Computed values

[a mean-field microkinetic model on rev-vdW-DF2 (worse than guessing on published processes)] thermally activated atomic layer deposition of Rh on rhodium (111) from (η⁵-C5H5)Rh(1,5-COD), O2 and H2 dosed in that order, doses: 10 Pa for 2 s then 100 Pa for 10 s then 100 Pa for 10 s, with 5 s purges, cod: 1,5-cyclooctadiene (remark: this model missed its lab check; the model has no sink for the precursor's carbon, so any that stays limits growth; the precursor may go on decomposing, so the real window may end far lower; the film may be impure; near this end, the cycles swing, perhaps falsely, and their mean is taken): lowest temperature of the ALD window (scanned from 50 to 400 °C) = 150 °C
[HSE06 on r2SCAN geometries] In2O3 (Ia-3) with Mo on 6.25% of the In sites (1.9×10²¹ cm⁻³), periodic array of neutral dopants, site beside 6 O, at the undoped r2SCAN lattice, site symmetry -3, no spin-orbit coupling (remark: not checked against measurements; another form is close in energy, and other methods may prefer it): theoretical gap between the doped cell's filled and empty bands (at the sampled k-points) = 0.320 eV
[r2SCAN] alpha-quartz GeO2, phosphorus substitutional on germanium (P_{Ge}), charge +1, atom: O with 1 P at 1.55 Å and 1 Ge at 1.80 Å, 1.5 Å from the defect: Bader charge of O (ground state) = -1.45 e, change in the Bader charge of O (from the perfect crystal) = -0.19 e
[r2SCAN + one-dimensional multiphonon theory with HSE06 coupling] 4H-SiC (space group P63mc), interstitial O, net spin 1 μB at charge +1 and 0 μB at charge 0, in a metastable form at charge 0 (remark: the carrier changes its orbital on the way; from an extrapolated curve; such values missed their lab check badly, and real capture can be far faster): direct multiphonon capture cross-section at 300 K (hole capture at charge 0) = 1.2e-19 cm²